* oxygen-doped SiGe (F-43m) with a dopant concentration of 7.3×10²⁰ atoms/cm³ (3.12% of the germanium replaced), ordered alloy, periodic array of neutral dopants, at the undoped r2SCAN lattice, site symmetry mm2, no spin-orbit coupling: HSE06 on r2SCAN geometries (remark: not checked against measurements) energy of the lowest split conduction-band-edge level in the doped crystal relative to the undoped edge -0.013 eV, unfolding weight of the lowest-energy CBM sublevel 82 %, energy of the second-lowest split conduction-band-edge level in the doped crystal relative to the undoped edge 0.127 eV, Bloch spectral weight of the next-to-lowest level of the split CB edge 10 %
* a single Ag adatom at a close-packed step of Rh(100): RPBE (remark: the same calculation in r2SCAN+rVV10 missed its lab check on metal adatoms) adsorption energy at the step foot, relative to the free atom (negative = bound) -2.430 eV
* reaction CoCp(CO)2* → Co(cyclo[CCHCHCHCH])(CO)2* + H* on Si-terminated CoSi2(111) precovered with 2.7 N(CH3)2 per nm², in-plane cell area 1.49 nm²: rev-vdW-DF2 transition-state C–H bond length for the bond being broken 1.38 angstrom, magnitude of the TS imaginary frequency with the slab atoms held fixed 483 cm^-1, Bader charge on the adsorbate in the transition state (net) -0.76 e, zero-point energy contribution to the forward activation barrier -0.16 eV
* hydroxylated monoclinic HfO<sub>2</sub>(-111) with 2.3×10¹⁴ cm⁻² terminal and 2.3×10¹⁴ cm⁻² bridging OH groups, reaction O-H* + CoCp2 → O-Co(C5H5)* + CpH (first ligand exchange), A = 1.31 nm² per surface cell: RPBE//r2SCAN+rVV10 (remark: not checked against measurements; its electronic state is in doubt) net reaction energy including product desorption, from separated reactants to separated products 1.27 eV, energy needed to release the adsorbed product into the gas phase -0.02 eV
* hexagonal lanthanum(III) oxide, vacancy–aluminum defect pair (Va<sub>O</sub>–Al<sub>La</sub>), charge +1, at a 6-fold site of O, C1 but nearly Cs symmetry, local vibrational mode: the 2nd highest of 4, mainly a stretch of O-Al: r2SCAN (remark: its lab check passed, but had no case like this) harmonic frequency 665 cm^-1, harmonic wavenumber after ¹⁶O → ¹⁸O isotopic substitution of one oxygen atom 1.80 Å from the defect's aluminum 645 cm^-1
* N3≡Ga• dangling bond near the SiO<sub>2</sub>/Al<sub>0.25</sub>Ga<sub>0.75</sub>N polar-face interfaces, 0.6 Å into the Al0.25Ga0.75N from interface 1, the metal face, (0001), of Al0.25Ga0.75N against SiO2, total charge 0, reaction: among the atoms of Ga-H + H2O, a step that breaks Ga-H, Ga-O and O-H and forms Al-O, Ga-O and H-H: HSE06 (remark: one path at one site in one model; a more direct path may be much lower; may include a change elsewhere in the stack; not checked against measurements) activation barrier in the forward direction 1.29 eV, E<sub>TS</sub> − E<sub>FS</sub> 0.25 eV
* indium gallium oxide (amorphous, 1 In per 2 Ga), O atom (bonded to 1 In and 2 Ga; 3.22 Å from the defect) at interstitial H (charge -1; as a hydroxyl; nearest metals Ga at 2.4 Å, Ga at 2.5 Å, Ga at 2.7 Å, Ga at 2.8 Å and In at 3.2 Å): r2SCAN (remark: such values missed their lab check; a learned potential made the glass; it may ionize in a larger cell; metals trap two of the electrons, and in HSE06 such forms are almost never as stable as charge +1) ¹⁷O QCC (C_Q) 5.30 MHz, EFG tensor asymmetry 0.35
* reaction IrCp(CO)2* → Ir(CO)2* + (Cp)* on Ir(211) precovered with 7.7 O per nm², in-plane cell area 1.82 nm²: harmonic transition-state theory on r2SCAN+rVV10//rev-vdW-DF2 (remark: the same calculation in rev-vdW-DF2 missed its lab check on clean surfaces' barriers; the barrier may be too high, as the path starts above the reactants' lowest state; no saddle was found on the path; may be too fast, as any rise to the separated fragments isn't counted) log10 of the reactive sticking probability at 300 °C, assuming no blocking by the layer 0.0
* glassy In<sub>2</sub>O<sub>3</sub>, reaction In-O + NH3 → In-NH2 + H-O of one molecule with one In-O bond, one typical site: 2.16 Å bond, attacked In with 6 O neighbors, leaving O with 4 In neighbors, angles to the bond 100°, 110° and 127°: transition-state theory on r2SCAN+rVV10 (remark: not checked against measurements; a learned potential made the glass; other bonds change too; the search is unsure in glasses with a metal; no tunnelling or back reaction) log10 per-bond rate (s⁻¹, equilibrated with 1 bar of gas, 400 °C) -15.4, log10 per-bond rate (s⁻¹, equilibrated with 1 bar of gas, 900 °C) -7.1
* interstitial H atom near the interface of Al<sub>2</sub>SiO<sub>5</sub> with GaN(0001), in a-Al<sub>2</sub>SiO<sub>5</sub>, 2.8 Å from interface 2 with the N face (000-1) of GaN, relaxed with 1 O bond(s) at charge +1 and 1 Al bond(s) at charge -1: r2SCAN (remark: one site in one model; its depth differs with its charge; the same calculation in HSE06 missed its lab check) Hubbard U of the defect level, U_eff, with q = 0 as the middle charge state -3.73 eV
* beta-gallia (C2/m, monoclinic), lithium–calcium defect pair (Li<sub>Ga</sub>–Ca<sub>Ga</sub>), charge state -2, total spin 1/2, Ga sites with CN = 4 (avg. Ga–O 1.84 Å) and CN = 6 (avg. 2.00 Å), point group ≈ C1: PBEsol on HSE06 geometries sum of Ca atomic spin populations 0.00 electrons, sum of Ga atomic spin populations -0.01 electrons, sum of Li atomic spin populations 0.00 electrons, sum of O atomic spin populations 1.01 electrons
* gaseous BMe2(NSi2H6), name: (disilylamino)dimethylborane: binary-encounter-Bethe (BEB) theory on G0W0 levels//ωB97X-D3(BJ) (remark: this method missed its lab check) peak electron-impact total ionization cross section (TICS) 19.0 Å²